Simulation summary

Formula, Space group, Theory, Result
CeAgI₆, No. 2, r²SCAN+rVV10, formation enthalpy -0.82 eV atom⁻¹
La₂Ir₃PtSb₄, No. 115, r2SCAN meta-GGA, average Bader charge of La 1.63 e; average Bader charge of Ir -1.21 e; average Bader charge of Pt -0.96 e; average Bader charge of Sb 0.33 e
BaYSe2, R-3m, r²SCAN+rVV10, EFG Vzz (Ba) -6.15 ×10²¹ V/m²; asymmetry parameter of the electric field gradient at Ba 0.00; Ba quadrupolar coupling constant CQ (absolute value) 35.1 MHz; highest Ba NQR frequency 17.5 MHz; EFG Vzz (Y) 0.80 ×10²¹ V/m²; asymmetry parameter of the electric field gradient at Y 0.00
Ag₂SbAsTe₄, No. 10, r²SCAN+rVV10, cell volume per atom 26.5 Å3/atom
FeB-type YNi, -, r2SCAN meta-GGA, intensity reflection coefficient at 450 nm 58 %; intensity reflection coefficient at 550 nm 59 %; intensity reflection coefficient at 633 nm 59 %; intensity reflection coefficient at 650 nm 59 %
SrAu4Si2, Cmmm, r2SCAN meta-GGA, intensity reflection coefficient at 450 nm 53 %; intensity reflection coefficient at 550 nm 49 %; intensity reflection coefficient at 633 nm 49 %; intensity reflection coefficient at 650 nm 48 %
BaRhZnGa, No. 160, r2SCAN meta-GGA, Ga 4s orbital occupancy per atom 1.4; occupied Ga 4s band center relative to the Fermi level -6.81 eV; Ga 4p orbital occupancy per atom 2.8; occupied Ga 4p band center relative to the Fermi level -2.77 eV
C₂₀H₁₂Cd₃N₁₄S₆, No. 2, r²SCAN+rVV10, elastic tensor component C11 19.1 GPa; elastic tensor component C12 12.1 GPa; elastic tensor component C13 11.4 GPa; elastic tensor component C22 25.9 GPa; elastic tensor component C23 17.2 GPa; elastic tensor component C33 37.0 GPa
AgScCl4, C2/m, HSE06 hybrid DFT, theoretical Eg 3.14 eV
ZrRh₂Ir, No. 123, r2SCAN meta-GGA, G 135 GPa; Young's modulus 343 GPa; negative ratio of transverse to axial strain 0.27; density ρ 13.3 g/cm^3; bulk modulus under hydrostatic loading 249 GPa; Ranganathan–Ostoja-Starzewski anisotropy index 0.47
211 MAX phase Ta₂AlC, -, r2SCAN meta-GGA, D(EF) 0.31 per eV per atom
VO(PO₄), No. 129, r²SCAN+rVV10, minimum phosphorus–oxygen bond distance d_min 1.54 Å; minimum vanadium–oxygen bond distance d_min 1.57 Å